Simulation summary

According to DFT (LDA), tetragonal Ag₁₂NiIn₃ [P4/mmm] has a DOS within ~0.4 eV of E_F of 0.375 states/eV per atom. According to DFT (PBEsol), orthorhombic WAlS₄ [Pmmm] has a DOS within ~0.4 eV of E_F of 0.419 states/eV per atom. At the hybrid DFT (HSE06) level, tetragonal Ta₈Co₂AlGa [P422] (biaxial ε_∥ = -1%, (001) plane) shows a DOS within ~0.4 eV of E_F of 0.560 states/eV per atom, a strain energy per atom of 4.692 meV/atom and a mean in-plane stress (negative in compression) of -4.654 GPa. According to hybrid DFT (HSE06), cubic CrGa₁₂ [Im3̄] has a DOS within ~0.4 eV of E_F of 0.293 states/eV per atom. At the DFT (LDA) level, trigonal Mn₂Co₃In [P3̄m1] shows a DOS within ~0.4 eV of E_F of 0.871 states/eV per atom, a degree of spin polarisation around E_F of 52.29 % and a maximum local spin moment of 2.734 μB. According to hybrid DFT (HSE06), monoclinic W₂MoCo₂Ni₇ [C2/m] (biaxial ε_∥ = -1.5%, (010) plane) has a DOS within ~0.4 eV of E_F of 0.604 states/eV per atom. According to mBEEF, monoclinic Sc₄Ni₆SnGe₃ [Pm] (under 3 GPa) has a DOS within ~0.4 eV of E_F of 0.615 states/eV per atom. At the PBEsol+D3(BJ) level, orthorhombic Ag₂HgSnTe₄ [Amm2] shows a DOS within ~0.4 eV of E_F of 0.357 states/eV per atom.